Computed values

With HSE06, we obtain for a Cu interstitial adjacent to a Mg atom occupying a Hf lattice site in m-hafnium(IV) oxide (charge 0, spin 1/2, about C1 symmetry, nucleus: Mg with 6 O at 2.01 to 2.33 Å and 1 Cu at 2.46 Å, part of the defect, 2.46 Å from the atom with the most spin) (remark: the isotropic part lacks core polarization) an A_iso(²⁵Mg) of 0.88 MHz and a ²⁵Mg axial hyperfine parameter b (A∥ = a + 2b) of -0.18 MHz. Calculations on a Mg vacancy adjacent to a Na atom occupying a Mg lattice site in rock-salt magnesium monoxide (charge -1, spin 1, about C2v symmetry, nucleus: Mg with 6 O at 2.02 to 2.16 Å, 2.02 Å from the atom with the most spin, mean of 2 alike) with r2SCAN on HSE06 geometries (remark: the isotropic part lacks core polarization) yield an A_iso(²⁵Mg) of 1.35 MHz and a ²⁵Mg axial hyperfine parameter b (A∥ = a + 2b) of -0.12 MHz.